Calculated properties

| compound | symmetry | case | method | remark | result |
|---|---|---|---|---|---|
| gas-phase dissociative ionization e⁻ + Ir(MeCp)(C4H6) → Ir(MeCp)⁺ + 1,3-C4H6 + 2 e⁻ | - | ligand: butadiene | B2GP-PLYP-D3(BJ)//ωB97X-D3(BJ) | not checked against measurements | thermochemical threshold energy at 0 K 11.20 eV |
| Cl–H bond scission in adsorbed HCl to give adatoms on oxygen-precovered Mo(110) (10.7 O atoms/nm²) | - | simulation cell of 1.12 nm² in the surface plane | r2SCAN+rVV10//rev-vdW-DF2 | the same calculation in rev-vdW-DF2 missed its lab check on clean surfaces' barriers; an adsorbed state may be short-lived; the layer has a lower arrangement that the search missed; the saddle is mainly another motion than the bond's breaking | activation barrier from the adsorbed reactant 0.34 eV |
| P-doped SiGe (F-43m, 8.7×10²⁰ cm⁻³, 3.7% of Ge sites substituted) | - | ordered alloy phase, periodic dopants in the neutral charge state, undoped r2SCAN lattice vectors, spin-orbit effects omitted | r2SCAN | the same calculation in HSE06 missed its lab check | calculated change in the band gap on doping (between the host-like band edges) -0.017 eV |
| TiSi2 | Cmcm | randomly placed Ti vacancies, 3.0 per 100 lattice sites, or 9% of the Ti sites | r2SCAN on PBEsol geometries | - | rough share of the projected density of states at the Fermi level (on Ti) 80 %; rough share of the projected density of states at the Fermi level (on Si) 20 % |